trigonal S7 Se1 V1 W3 (No. 156), biaxial ε_∥ = +1%, (0001) plane; PBE+D3(BJ); unit-cell parameter a 3.199 Å; cell length c 24.00 Å; mass per unit volume 7.074 g cm⁻³; mean nearest-neighbor separation 2.409 Å; shortest Se nearest-neighbour distance 2.531 Å; longest Se–neighbour distance in the first coordination sphere 2.531 Å